Compound, Space group, Functional, G [GPa], Elastic modulus [GPa]
tetragonal In₄CdCu, "P4/mcc, no. 124", r²SCAN, 17, 45
rhombohedral Sc₅SeS₄, "R-3m, no. 166", GGA-PBEsol, 54, 138
antiperovskite ZnCo₃N, -, r²SCAN, 110, 282
tetragonal TaCuAg₂Te₄, "P-42m, no. 111", r²SCAN+rVV10, 14, 36
Nb3SiC, Cmcm, r²SCAN, 124, 316
perovskite-type Rh₃TmB, -, r²SCAN, 98, 253
triclinic CuC₃N₃H₄Br, "P-1, no. 2", r²SCAN+D4, 8, 22
monoclinic W₂NCl₉, "P2₁/c, no. 14", r²SCAN+rVV10, 7, 18
orthorhombic SnCu₂Se₂S, "Cmc2₁, no. 36", r²SCAN, 26, 69
rhombohedral TaNaN₂, "R-3m, no. 166", r²SCAN, 107, 258
orthorhombic W₅Ta₆Ti, "Immm, no. 71", r²SCAN, 85, 229
Zr10Al3Sb3, Fmm2, r²SCAN, 59, 152